N vacancy with 2 H atoms added near the interface between Al2SiO5 and GaN(0001), in the GaN, 1.5 Å away from interface 1 with Al2SiO5, gallium face (0001); HSE (remark: one site in one model; this method missed its lab check); isotropic hyperfine coupling constant A_iso of the 69Ga nucleus with the most spin density, charge state +2 3486.7 MHz